crystal & space group & case & functional & remark & result \\
\hline
NiSi & Pnma & point defect C(i) & r2SCAN + defect scattering theory & not checked against measurements & Δρ_0,avg/c in the dilute limit 26.4 μΩ cm per at.%; specific residual resistivity along the a axis (dilute limit) 22.0 μΩ cm per at.%; b-axis residual resistivity per atomic percent in the dilute limit 28.0 μΩ cm per at.%; out-of-plane (c-axis) residual resistivity per at.%, dilute limit 29.2 μΩ cm per at.% \\
reaction ReI⁻(g) → Re(g) + I⁻(g) & - & - & ωB97M-V//ωB97X-D3(BJ) & not checked against measurements & reaction energy for dissociation at 0 K 0.90 eV \\
TiCl4 adsorbed on hydroxylated m-ZrO2(-111), 4.5 bridging OH nm⁻² & - & non-dissociative adsorption, θ = 0.75 nm⁻² & RPA+rSE@PBEsol//r2SCAN+rVV10 & not checked against measurements; a bond of the surface opens & E_ad (negative values indicate attraction to the surface) -2.84 eV \\
isolated neutral Co–Y atom pair & - & collision: head-on, energy: CM frame, electronic state: lowest found & scalar-relativistic Hartree-Fock & not checked against measurements & internuclear separation at closest approach for E = 10 eV 1.608 Å; internuclear separation at closest approach for E = 30 eV 1.271 Å; internuclear separation at closest approach for E = 100 eV 1.008 Å; internuclear separation at closest approach for E = 300 eV 0.799 Å; internuclear separation at closest approach for E = 1000 eV 0.592 Å; internuclear separation at closest approach for E = 3000 eV 0.4114 Å \\
H2S adsorbed at the bare TiN(111) surface terminated by Ti atoms & - & non-dissociative adsorption, θ = 1.08 nm⁻² & rev-vdW-DF2 & at best metastable, as a reacted form is lower in r2SCAN+rVV10 & shortest S(adsorbate)-Ti(surface) bond length 2.45 Å \\
Mn_4 on monolayer h-BN & - & lowest-lying isomer found, unreacted with the support & r2SCAN+rVV10 & this method missed its lab check & E_b = [n E_adatom/slab − E_cluster/slab − (n − 1) E_slab]/n 1.02 eV; dissociation energy for loss of one atom as an isolated adatom 2.01 eV; E_b/n relative to isolated gas-phase atoms (positive = bound) 1.18 eV; fragmentation energy into adsorbed clusters of 2 and 2 atoms 2.63 eV \\
splitting of adsorbed cyclo[CH(SiCl3)CHCHCHCH] into adsorbed Cp and adsorbed SiCl3 on the Si-terminated (10-12) facet of NbSi2 & - & - & rev-vdW-DF2 & this method missed its lab check & forward activation barrier from the adsorbed reactant 1.44 eV; saddle-point energy with respect to the gaseous reactant 0.05 eV \\
intermediate of the gas-phase reaction Ru(cyclo[CHCHCHCHN])(EtCp) + Si(NH2)4 → Ru(EtCp)(NH2) + Si(NH2)3(cyclo[NCHCHCHCH]) & - & singlet, whose only reacting bonds are the old Si-N and the new Ru-N; second reactant: a molecular model of an amino group; surface modeled: silicon nitride & PW6B95-D3(BJ)//ωB97X-D3(BJ) & not checked against measurements & H_rel (298 K, separated reactants as zero) 74.7 kJ/mol \\